1. substitution step from [Ge(OH)$_{5}$]⁻ to [Ge(C$_{2}$O$_{4}$)(OH)$_{3}$(H$_{2}$O)]⁻ in water (C$_{2}$H$_{2}$O$_{4}$ consumed, H$_{2}$O released), ligand, in any protonation state: oxalate: r2SCAN-D4/SMD//B3LYP-D4 with no outer waters (remark: not checked against measurements, and ωB97M-V/SMD's mean absolute error on binding constants is 8.1 log units) log_10 K (25 °C) 12.5
2. ligand substitution in aqueous medium ([Ti(OH)$_{4}$(H$_{2}$O)$_{2}$] + C$_{9}$H$_{7}$NO ⇄ [Ti(C$_{9}$H$_{6}$NO)(OH)$_{3}$(H$_{2}$O)] + 2 H$_{2}$O), ligand, in any protonation state: 8-hydroxyquinolinate: ωB97M-V/C-PCM//B3LYP-D4 with no outer waters (remark: not checked against measurements, and ωB97M-V/SMD's mean absolute error on binding constants is 8.1 log units) log_10 K (25 °C) 9.3
3. the aqueous equilibrium [PtCl3(OH)(H2O)2] + Cl⁻ + H⁺ ⇌ [PtCl4(H2O)2] + H2O: ωB97M-V/SMD//B3LYP-D4 with 12 explicit outer waters (remark: not checked against measurements, and ωB97M-V/SMD's mean absolute error on binding constants is 1.8 log units) log_10 K (25 °C) 3.8, standard Gibbs free energy of reaction at 25 °C -21.6 kJ/mol
4. formation of [Ti(C$_{3}$H$_{3}$O$_{4}$)$_{2}$(OH)$_{2}$(H$_{2}$O)] and H$_{2}$O from [TiO(C$_{3}$H$_{2}$O$_{4}$)(H$_{2}$O)$_{3}$] and C$_{3}$H$_{4}$O$_{4}$ in aqueous solution, ligand, in any protonation state: malonate: PBE0-D3(BJ)/SMD//B3LYP-D4 with 12 explicit outer waters (remark: not checked against measurements, and ωB97M-V/SMD's mean absolute error on binding constants is 1.8 log units) log_10 K (25 °C) 0.2
5. aqueous-phase conversion of [Hf(OH)$_{6}$]²⁻ to [Hf(C$_{6}$H$_{4}$O$_{2}$)(OH)$_{4}$]²⁻ with uptake of one C$_{6}$H$_{6}$O$_{2}$ and release of 2 H$_{2}$O, ligand, in any protonation state: catecholate: r2SCAN-D4/SMD//B3LYP-D4 with no outer waters (remark: not checked against measurements, and ωB97M-V/SMD's mean absolute error on binding constants is 8.1 log units) log_10 K (25 °C) 12.3
6. reaction [PtCl(OH)5]²⁻ + Cl⁻ + H⁺ ⇌ [PtCl2(OH)4]²⁻ + H2O in aqueous solution: r2SCAN-D4/SMD//B3LYP-D4 with no outer waters and a literature proton hydration energy (remark: not checked against measurements, and ωB97M-V/SMD's mean absolute error on binding constants is 8.1 log units) log_10 K (25 °C) 15.5
7. aqueous equilibrium [B(OH)4]⁻ + C4H6O6 ⇌ [B(C4H4O6)(OH)2]⁻ + 2 H2O, ligand, in any protonation state: L-tartrate: r2SCAN-D4/SMD//B3LYP-D4 with no outer waters (remark: not checked against measurements, and ωB97M-V/SMD's mean absolute error on binding constants is 8.1 log units) log_10 K (25 °C) 11.0
8. aqueous-phase addition reaction [MoO$_{4}$]²⁻ + C$_{4}$H$_{6}$O$_{6}$ → [MoO$_{2}$(C$_{4}$H$_{3}$O$_{6}$)(OH)(H$_{2}$O)]²⁻, ligand, in any protonation state: L-tartrate: ωB97M-V/SMD//B3LYP-D4 with 12 explicit outer waters (remark: not checked against measurements, and ωB97M-V/SMD's mean absolute error on binding constants is 1.8 log units) log_10 K (25 °C) 7.6, standard Gibbs free energy of reaction at 25 °C -43.4 kJ/mol